Calculated properties

| Formula | Symmetry | Case | Functional | Remark | Result |
|---|---|---|---|---|---|
| cubic MgMo2O4 | Fd-3m, cubic | - | r2SCANh | - | calculated E_gap 2.5 eV |
| monoclinic GeV3O9 | Cc, monoclinic | - | r2SCAN+U | the magnetic order is undecided | maximum local magnetic moment 0.57 μB; μ_0M_s 0.06 T; E(lowest non-FM order) − E(FM) 0.9 meV per magnetic atom |
| tetragonal In2GeSe | I-42d, tetragonal | - | HSE06 | - | formation energy from the elements -0.3 eV/atom |
| orthorhombic PCl2F | Pnma, orthorhombic | - | r2SCAN+rVV10 | - | density 2.09 g/cm^3; energy relative to competing phases 39 meV per atom; atomisation energy per atom 3.16 eV/atom |
| Sc2ZrN3 | Immm | - | r2SCAN | - | incompressibility 231 GPa |
| orthorhombic WMoO4 | Cmmm, orthorhombic | - | r2SCAN+U | - | density 8.08 g/cm^3; energy relative to competing phases -52 meV per atom |
| tetragonal CsNaCdS2 | I-4m2, tetragonal | - | AFQMC on cohesion (against r2SCAN) | - | change in cohesive energy on going from DFT to auxiliary-field QMC 0.04 eV/atom |
| hexagonal MnGe(10-12) surface | P63/mmc, hexagonal | - | r2SCAN | - | surface energy 1.3 J m⁻² |
| scheelite-type HfGeO4(001) surface | - | - | r2SCAN | - | valence band maximum below the vacuum level 7.9 eV |
| hexagonal AcFe2H6(10-10) surface | P6/mmm, hexagonal | - | r2SCAN | - | surface energy 1.2 J m⁻² |
| monoclinic C5H8S2 | P21/c, monoclinic | - | evGW0 | - | calculated E_gap 6.8 eV |
| hexagonal LiRh | P-6m2, hexagonal | - | r2SCAN | the magnetic order is undecided | net magnetization 0.0 μ_B/atom |
| (SOF3)(PF6) | Pnma | - | r2SCAN+rVV10 | - | density 2.81 g/cm^3; energy relative to competing phases 60 meV per atom; atomisation energy per atom 3.73 eV/atom |
| monoclinic Ca2PtSi2 | C2/m, monoclinic | u: 0.5, j: 0.1, double counting: fixed, bands: r2scan, kelvin: 600 | r2SCAN+DMFT at 600 K with U = 0.5 eV, J = 0.1 eV and a fixed double counting, paramagnetic | - | band gap of the paramagnetic state from DMFT 0.0 eV; effective mass enhancement from dynamical mean-field theory 1.00; DMFT Sommerfeld coefficient C_el/T per formula unit 3.8 mJ/(mol K²); largest long-lived local moment along one axis in paramagnetic DMFT 0.01 μB; largest instantaneous local magnetic moment along one axis from DMFT 0.84 μB |
| rhombohedral Fe5Ni2 | R-3m, rhombohedral | - | r2SCAN | - | formation energy from the elements 0.0 eV/atom |
| hexagonal CaZnGe | P-6m2, hexagonal | - | r2SCAN | - | net magnetization 0.0 μ_B/atom |